| Formula | Symmetry | Case | Theory | Remark | Result |
|---|---|---|---|---|---|
| B2Co5Ti3 | P4/mbm, #127 | neutral vacant boron site, 40-atom cell | HISS | - | D(E) averaged from about 0.4 eV below to about 0.4 eV above EF 0.259 states/eV per atom |
| Ba3Ge4 (010) | Immm, #71 | 10.0 Å film | HSE06 | doubtful: it includes the strain energy of another functional's geometry | γ_surf 0.74 J/m² |
| SnGe6Si | Cm | - | PBEsol | - | lattice parameter along the a axis 15.08 Å; lattice parameter b 4.057 Å; cell length c 7.026 Å |
| CLu4O3 | Pm-3m, #221 | - | r2SCAN | - | calculated energy gap 0.00 eV |
| tungsten (W) | - | cerium substitutional, 1 in 32 | HSE06 | - | substitution energy 2.87 eV |
| TiCuAl | P-6m2 | (11-20) surface, 8.4 Å film | HSEsol | - | work function φ 4.56 eV |
| MnCo3Se4 | P-43m | - | r2SCAN | - | lattice parameter along the a axis 5.619 Å |
| Sn2Si5 | P1 | Ge substituting for Si (site 7 of 10), 1 in 20 | PBEsol | - | D(E) averaged from about 0.4 eV below to about 0.4 eV above EF 0.122 states/eV per atom |
| dicalcium aluminate (Ca2Al2O5) | Fmmm, #69 | germanium substituting for aluminum (4-fold site), 1 in 8 | HSE06 | - | lattice parameter along the a axis 7.380 Å; lattice parameter b 7.547 Å; cell length c 14.85 Å; mean dopant-site bond length (CN = 4) 1.885 Å; volume change per atom 0.916 % |
| Rh4Ni | I4/mmm | - | r2SCAN-L | - | D(E) averaged from about 0.4 eV below to about 0.4 eV above EF 1.537 states/eV per atom |
| La2NiY | Pnma, #62 | - | PBEsol | - | calculated HOMO-LUMO energy gap ΔEHL 0.000 eV |
| CaSb | P-62m | - | LDA | - | calculated HOMO-LUMO energy gap ΔEHL 0.000 eV |
| Ga2HgSe2 (010) | C2/m, #12 | 5.6 Å film | r2SCAN | - | electron affinity 4.32 eV |
| CaCd2O6Te | R3, #146 | - | r2SCAN | - | calculated energy gap 2.37 eV |
| silver indium selenide (AgInSe2) | R-3m, #166 | gallium substituting for indium, 1 in 7 | PBEsol | - | D(E) averaged from about 0.4 eV below to about 0.4 eV above EF 0.359 states/eV per atom |
| In7P2As4Sb | Cm | - | r2SCAN | - | lattice parameter along the a axis 7.486 Å; lattice parameter b 4.318 Å; cell length c 24.92 Å |
| Ca3GeIn3Pd2 | P-62m, #189 | - | SevenNet-0 (machine-learned potential) | - | ΔEf -0.60 eV per atom |
| Zr3TiTe8 | C2/m | neutral F interstitial, 24-atom cell, from the pure elements | r2SCAN+D3(BJ) | - | E_f -2.08 eV |
| Cl6Cs2InK (110) | Fm-3m, #225 | 15.4 Å film | HSE06 | - | average nearest-neighbor distance 2.788 Å; distance between the top and bottom atomic planes of the slab 14.77 Å; shortest interatomic distance 2.451 Å |
| Cu2GeTe4Tl2 | Fmm2, #42 | neutral germanium on the thallium site, 36-atom cell | LDA | - | calculated HOMO-LUMO energy gap ΔEHL 0.000 eV |
| Hf4MoPd | P4/mmm, #123 | tantalum substituting for hafnium (next to 9 Hf, 1 Mo and 4 Pd), 1 in 16 | HSE06 | - | D(E) averaged from about 0.4 eV below to about 0.4 eV above EF 0.914 states/eV per atom |
| Mo2NiRh (110) | Pmmm, #47 | 6.6 Å film | HISS | - | calculated energy gap 0.00 eV |
| NTi3Zn | R-3m, #166 | - | PBEsol+DMFT | - | maximum dynamically screened moment of a d shell in the paramagnetic state 0.171 Bohr magnetons; max. instantaneous d moment 1.633 Bohr magnetons; m*/m_band 1.295 |
| Ruddlesden-Popper Cd2Cl7Rb3 (001) | - | 13.1 Å film | HISS+SOC | - | electron affinity 2.80 eV |
| KLiTe2Zn (110) | C2/m, #12 | 8.3 Å film | LDA | - | electron affinity 2.46 eV |
| AgPd2Sc4 | - | film, in (0001) orientation,, about 15 Å thick (on the ordered crystal's own axes), with Lu for the outermost Sc | HSE06 | - | D(E) averaged from about 0.2 eV below to about 0.2 eV above EF 0.651 states/eV per atom |
| Al2GeMgN4 | Pm, #6 | sulfur substituting for nitrogen (next to 1 Al, 1 Ge and 2 Mg), 1 in 16 | PBEsol | - | substitution energy 2.57 eV |
| VMo2O8 | P-3m1 | - | PBEsol+SOC | - | magnetic moment 0.09 μB/atom |
| Mg3Zn8Sn | P3m1 | neutral Zn-on-Mg antisite (next to 3 Mg, 1 Sn and 12 Zn), 36-atom cell, from the pure elements | PBEsol | - | E_f 0.68 eV |
| V3Co | Pm-3n | Ir substituting for V, 1 in 24 | PBEsol | - | substitution energy -0.58 eV |
| AlAuNb (11-20) | P-6m2, #187 | 13.1 Å film | HSE12s | - | D(E) averaged from about 0.2 eV below to about 0.2 eV above EF 0.384 states/eV per atom |
| In4AlP4As | I-4m2 | (100) surface, 6.2 Å film | HSE03 | doubtful: it includes the strain energy of another functional's geometry | γ_surf 0.74 J/m² |